Calculated properties

[DFT (r2SCAN)] α-Al2O3, scandium substitutional on aluminum (Sc_Al), in its lowest form at each charge (remark: not checked against measurements): lowest principal value of the elastic dipole (positive if it expands the crystal) (charge 0) = 10.4 eV, middle principal value of the elastic dipole (positive if it expands the crystal) (charge 0) = 13.5 eV, highest principal value of the elastic dipole (positive if it expands the crystal) (charge 0) = 13.5 eV